Calculated properties

compound; case; method; remark; result
bare molybdenum(110); "reaction Mo(cht)(CO)3 → Mo(cht)(CO)2* + CO* (Mo(cht)(CO)3 = tricarbonyl(cycloheptatriene)molybdenum) at a full inhibitor layer of (dimethylamino)trimethylsilane (bound by SiMe3(NMe2) → SiC5H14N* + ½ H2; 2.0 per nm²), less one molecule per cell,, surface cell area 1.54 nm²"; optB88-vdW//r²SCAN+rVV10; not checked against measurements; reaction energy before product desorption, relative to the separated reactants -5.18 eV
CHCHCHCHCCHC(ads) → CCHCHCHCCHC(ads) + H(ads) on the Ir(111) surface; -; RPBE//rev-vdW-DF2; not checked against measurements; Δ_rE for separately adsorbed species -0.10 eV
decomposition of surface-bound CH to atomic C and H on the silicon-terminated (110) facet of Mo5Si3; -; rev-vdW-DF2; not checked against measurements; Δ_rE for separately adsorbed species 0.64 eV
amorphous In2O3; reaction In-O + H2O → In-OH + H-O of one molecule with one In-O bond, at one 2.07 Å bond picked for a low transition state and for a low product, with the attacked In bonded to 5 O, and the leaving O to 3 In at angles of 90° and 143° to the bond; PBE0-D3(BJ) on r²SCAN+rVV10 geometries; "the same calculation in r2SCAN+rVV10 missed its lab check on reaction energies; a learned potential made the glass; other bonds change too; the search is unsure in glasses with a metal; the attacked bond doesn't fully break"; Δ_rE relative to the infinitely separated molecule and glass, negative if exoergic -0.53 eV